DFT results

Formula, Case, Theory, Remark, Result
ZrCl4 adsorbed on bare α-MoO3(010), "coverage 0.77 per nm², intact", HSE06-D3//r2SCAN+rVV10, not checked against measurements, adsorption energy (negative if bound) -0.69 eV
bare InP (001) slab with a mixed-dimer 2×4 reconstruction, "reaction H2O(g) → OH* + H* (dissociative adsorption; OH goes to the In atom and H to the P atom) at the two atoms of one dimer (bare In and bare P), slab model with a 2.77 nm² lateral cell", r2SCAN+rVV10, this method missed its lab check on barriers, activation barrier (from the adsorbed state) 0.89 eV; transition-state energy (relative to the separated reactants) 0.26 eV; reverse barrier 0.73 eV
β-Si3N4(0001) surface with 6.0 NH2/nm² and 6.0 NH/nm², "reaction N-WCl4* + NH3 → N-WCl3(NH2)* + HCl (co-reactant's ligand exchange; following N-H* + WCl5 → N-WCl4* + HCl; the grafted W is bonded to one N of the surface; one surface proton has also moved), slab model with a 1.50 nm² lateral cell", transition-state theory on ωB97M-V//r2SCAN+rVV10, r2SCAN+rVV10 missed its lab check on barriers; the products lie above the transition state, "log10 of the rate of crossing the barrier in s⁻¹ (from the gas at 1 Torr, per free site, 200 °C) -2.1; log10 of the rate of crossing the barrier in s⁻¹ (from the gas at 1 Torr, per free site, 300 °C) -1.4; log10 of the rate of crossing the barrier in s⁻¹ (from the gas at 1 Torr, per free site, 400 °C) -1.0; log10 of the rate constant of crossing the barrier in s⁻¹ (from the adsorbed state, 100 °C) -4.7; log10 of the rate constant of crossing the barrier in s⁻¹ (from the adsorbed state, 200 °C) -1.2; log10 of the rate constant of crossing the barrier in s⁻¹ (from the adsorbed state, 300 °C) 1.1"
"disordered RuO2/Ru(0001) with 3.8 OH nm⁻², a stand-in for ruthenium's native oxide", "reaction OH* + H2 → H* + H2O, in-plane cell area 1.57 nm², pressure of the gas 10 Pa", transition-state theory on r2SCAN+rVV10, not checked against measurements; one patch of a glass that a learned potential made, Arrhenius activation energy of desorption of the gaseous product (250 °C) 1.17 eV; log10 of the prefactor of desorption of the gaseous product in s⁻¹ (250 °C) 16.9; log10 of the rate constant of desorption of the gaseous product in s⁻¹ (250 °C) 5.6
Hf–O bond cleavage in Hf(OH)3-OHf(OH)3 (a cluster model of HfO2) by HF in aqueous solution, "3 additional explicit water molecules, 1 M etchant, pathway in which the metal first binds the incoming group", ωB97M-V/SMD//B3LYP-D4, "this method missed its lab check; includes the metal's uptake of water; the metal may hold too few waters; forms with a further bridge, which can be much lower, were left out", "Gibbs energy of the reactant complex relative to the separated reactants (25 °C) -88.3 kJ/mol; Gibbs energy of the first transition state relative to the separated reactants (Hf-F forms, 25 °C) -73.8 kJ/mol; Gibbs energy of the intermediate relative to the separated reactants (with the bond whole and a new group other than water on the metal, 25 °C) -154.7 kJ/mol; Gibbs energy of the second transition state relative to the separated reactants (Hf-O breaks and H transfer, 25 °C) -96.5 kJ/mol; Gibbs energy of the product complex relative to the separated reactants (25 °C) -110.1 kJ/mol"
reaction SiH2F2 + H2O2 → H2O + SiHF2(OH) in aqueous solution, "1 mol dm⁻³ in pure water, undissociated forms, no explicit solvent", ωB97M-V/C-PCM//B3LYP-D4, checked against only a few measurements, Gibbs energy of reaction at 25 °C -451.7 kJ/mol
"monolayer MoS2, after replacing 5.7 S per nm² by Cl", "reaction S(surface) + HCl(g) + 1/2 H2(g) → Cl(surface) + H2S(g), 1.40 nm² cell", RPBE//r2SCAN+rVV10, "not checked against measurements; a rebuilt layer, which a real surface needn't reach", mean reaction energy (from zero up to this coverage) 1.67 eV; mean reaction energy (from 2.9 per nm² up to this coverage) 1.59 eV
"S–Ta pair (neutral atoms, isolated)", "lowest electronic state found, relative to the separated-atom limit", scalar-relativistic MP2, "not checked against measurements; lacks spin-orbit coupling, which matters here", interaction energy (1.6 Å apart) 2.142 eV; interaction energy (1.8 Å apart) -3.872 eV; interaction energy (2 Å apart) -5.663 eV